When Gd2CuO4 in I4/mmm is calculated with optPBE-vdW, the DOS near EF (about ±0.2 eV) is 0.102 states/eV per atom, the spin polarisation in the vicinity of the Fermi level is 3.70 % and the maximum site-projected spin moment is 6.759 μ_B. When CoPt2Al4 in R-3m is calculated with LDA (remark: doubtful: the average over energy may be far from the value at the Fermi level itself, and can even change the other way), the DOS near EF (about ±0.2 eV) is 0.184 states/eV per atom.